DFT results

Formula & Case & Theory & Remark & Log10 of the rate of crossing the barrier in s⁻¹ (from the gas at 1 Torr, per free site, 100 °C) & Log10 of the rate of crossing the barrier in s⁻¹ (from the gas at 1 Torr, per free site, 200 °C) & Log10 of the rate of crossing the barrier in s⁻¹ (from the gas at 1 Torr, per free site, 300 °C) & Log10 of the rate of crossing the barrier in s⁻¹ (from the gas at 1 Torr, per free site, 400 °C) & Log10 of the rate constant of crossing the barrier in s⁻¹ (from the adsorbed state, 100 °C) & Log10 of the rate constant of crossing the barrier in s⁻¹ (from the adsorbed state, 200 °C) \\
\hline
α-cristobalite SiO2(101) with 4.9 single silanols per nm² & reaction OH* + EtOH → OEt* + H2O (surface group's replacement), 1.63 nm² cell & transition-state theory on r2SCAN+rVV10 & not checked against measurements & -7.4 & -5.8 & -4.7 & -4.0 & -6.4 & -2.5 \\